Compound, Symmetry, Case, Theory, Result, experiment
rhombohedral CoBe3Al2, R-3m, -, DFT-r2SCAN, V/N 10.2 A^3/atom, -
tetragonal zinc aluminum selenide, I-4, -, an optimally tuned hybrid with spin-orbit coupling, theoretical bandgap energy 3.92 eV, "band gap = 3.5 eV (single crystal, 298 K)"
cubic zinc polonide, F-43m, (211)-oriented surface, r²SCAN+rVV10, specific surface energy 0.49 J m-2, -
cubic La2IrAu, Fm-3m, no spin, r²SCAN+rVV10, mass per unit volume 11.37 g cm⁻³; cohesion energy 5.70 eV/atom; N(EF) 0.67 per eV per atom, -